1. alpha-quartz SiO2 (P3221), vacancy of Si next to interstitial H, charge -2, spin 1/2, about C1 symmetry, nucleus: O with 1 Si at 1.64 Å, with the most spin: DD-PBE0 on HSE06 geometries ¹⁷O Fermi contact term -58.2 MHz, oxygen-17 anisotropic hyperfine constant b, defined by A∥ = a + 2b -139 MHz, ¹⁷O NQCC -14.1 MHz, N↑ − N↓ in the atom's Voronoi cell 0.915 electrons